Calculated properties

formula & symmetry & case & functional & remark & result \\
\hline
Hg1 Na2 S4 Si1 & No. 121 & - & HISS+SOC & - & volume 24.0 Å³/atom \\
Al1 Hf1 Sc2 & No. 123 & - & hybrid DFT (HSE06) & without LO-TO splitting & highest zone-center phonon frequency 268 cm-1 \\
Ag1 Ti2 & No. 139 & -1% uniaxial strain along [001] & SevenNet-l3i5 (machine-learned potential) & without LO-TO splitting & highest zone-center phonon frequency 273 cm-1 \\
KMg2Cd2Sb3 & R-3m & - & PET-OMat-S (machine-learned potential) & - & lowest optical phonon at the zone centre (negative if imaginary) 31.16 cm⁻¹ \\
C1 Sb1 Zr6 & No. 148 & on the lattice of Ti6CSb & r²SCAN+rVV10 & - & density of states within about 0.2 eV of the Fermi level 0.724 states/eV per atom \\
In1 N4 Sc1 Y2 & No. 123 & -1.5% biaxial strain in the (001) plane, other dimensions held & PET-MAD-S 1.6 (machine-learned potential) & without LO-TO splitting & highest zone-center phonon frequency 495 cm-1 \\
Ca1 In1 Zn2 & No. 123 & - & hybrid DFT (HSE06) & - & volume 22.3 Å³/atom \\
brownmillerite Sr$_{2}$In$_{2}$O$_{5}$ & - & +0.8% uniaxial strain along [100] & hybrid DFT (HSE06) & - & calculated smallest direct gap 2.288 eV \\
copper thiophosphate & No. 121 & - & DFT-PBEsol & - & lowest optical phonon at the zone centre (negative if imaginary) 73.28 cm⁻¹ \\
Hg3 Mg1 Te5 Zn1 & No. 160 & at 1.5 GPa & HISS & - & calculated smallest direct gap 1.010 eV \\
S2 Se2 Ti1 W1 & No. 160 & on the lattice of WSnS2Se2 & DFT (r2SCAN) & - & density of states within about 0.2 eV of the Fermi level 0.413 states/eV per atom \\
Rh1 Ta5 & No. 65 & - & DFT-PBEsol & - & lowest optical phonon at the zone centre (negative if imaginary) 99.21 cm⁻¹; electron-phonon coupling constant λ 0.461; electrons' mean free path at 300 K 6.162 nm \\
Li2 S2 Sc1 Se2 Tl1 & No. 1 & - & DFT (r2SCAN) & - & lowest optical phonon at the zone centre (negative if imaginary) 63.40 cm⁻¹ \\
Al3P2As & C2/m & - & DFT-PBEsol & - & lowest optical phonon at the zone centre (negative if imaginary) 63.26 cm⁻¹ \\
Be4 Se1 Te3 & No. 38 & +1% biaxial strain in the (010) plane & PET-MAD-S 1.6+D3(BJ) (machine-learned potential) & - & lowest optical phonon at the zone centre (negative if imaginary) 23.17 cm⁻¹ \\
Pt1 S3 Se1 Sn1 & No. 8 & - & r²SCAN+D3(BJ) & - & volume 22.2 Å³/atom \\
Al1 Ta2 Ti3 W6 & No. 44 & - & DFT (r2SCAN) & - & mean distance from Al to its 14 nearest neighbours 2.948 Å \\
bcc tantalum metal & - & +1% uniaxial strain along [001] & EAM (force field) & - & energy relative to the unstrained cell 0.835 meV/atom; uniaxial stress, positive in tension 1.526 GPa \\
Cd1 Pt3 & No. 123 & - & hybrid DFT (HSE06) & - & bulk modulus 209 GPa \\
Ag1 Br5 Cl1 Na2 Tl1 & No. 1 & - & DFT-PBEsol & - & transverse speed of sound in a polycrystal 1.193 km/s; elastic Debye temperature 131.8 K \\
Ge2 Nb1 Si2 Ta1 & No. 38 & - & DFT-PBEsol & - & density of states within about 0.2 eV of the Fermi level 0.293 states/eV per atom; shear modulus (Hill average) 135.5 GPa; Young's modulus (Hill average) 322.4 GPa; Drude plasma energy (mean over directions) 5.433 eV; resistivity times mean free path, ρλ (mean over directions) 13.34 10⁻¹⁶ Ω m²; Poisson's ratio (Hill average) 0.190 \\
P2 Ti1 Y1 & No. 166 & - & hybrid DFT (HSE06) & - & formation energy -1.48 eV/atom \\
F2 H1 Tl1 & No. 166 & - & DFT (r2SCAN) & - & static dielectric constant 21.5 \\
Cu1 Ni1 P1 & No. 216 & - & RPA@r²SCAN & - & formation energy -0.18 eV/atom \\